formula	case	functional	remark	mean H-Rh ICOHP (added H bonded to 3 Rh, in an fcc hollow) [eV]	mean H-Rh bond order ICOBI (added H bonded to 3 Rh, in an fcc hollow)
initially bare Rh(111), after adsorbing 4.0 H per nm²	0.75 nm² cell	r2SCAN+rVV10	from a provisional projection; r2SCAN+rVV10's magnetism here may be an artefact	-1.63	0.24